DFT results

triclinic ZnHg₂Se₃ in P1 was studied in PET-OMat-S+D3(BJ) (machine-learned potential) (remark: doubtful: the cell and its end members may not have kept one structure), where its energy of mixing from HgSe and ZnSe in the P3221 structure equals 21.62 meV/atom.

Within rev-vdW-DF2, triclinic Zn₅HgSe₆ in P1 (remark: doubtful: the cell and its end members may not have kept one structure) is found to have an energy of mixing from HgSe and ZnSe in the P3221 structure of 18.18 meV/atom.

Within DFT-LDA, triclinic Zn₂HgSe₃ in P1 (remark: doubtful: it includes the strain energy of another functional's geometry) is found to have an energy of mixing from HgSe and ZnSe in the P3221 structure of 14.15 meV/atom.